Computed values

crystal  symmetry  case  theory  remark  result
Hf$_2$TeSe$_3$  P-3m1  freestanding sheet, N = 2 layers  DFT (PBEsol)  -  calculated band-gap energy 0.00 eV
AuSn  -  (10-10) film, about 12 Å thick  optB88-vdW  -  D(E) averaged from about 0.2 eV below to about 0.2 eV above E$_F$ 0.528 states/eV per atom
Hf2Ge  I4/mcm  -  r2SCAN meta-GGA  -  D(E) averaged from about 0.4 eV below to about 0.4 eV above E$_F$ 0.379 states/eV per atom
Sc2Zn2AlInO8  Cm  -  DFT (PBE)  doubtful  hole effective mass m$_h$* harmonically averaged over directions 0.877 m_0
W$_3$Se$_5$S  -  freestanding sheet  DFT (PBEsol)  doubtful: the cell and its end members may not have kept one structure  enthalpy of mixing from the two-dimensional end members WS$_2$ and WSe$_2$ of the same structure type -0.038 meV/atom
SnGeS$_2$  Pmc2$_1$  freestanding sheet, N = 2 layers  DFT-LDA  -  calculated E$_g$^dir 1.224 eV
Pd4As3PBr4  P1  -  LAK  doubtful: it includes the strain energy of another functional's geometry  excess enthalpy over a mechanical mixture of P212121 PdPBr and P212121 PdAsBr -18.81 meV/atom
HfTiS$_6$  Pm  freestanding sheet, thickness 1 layer  DFT-LDA  -  calculated band-gap energy 0.44 eV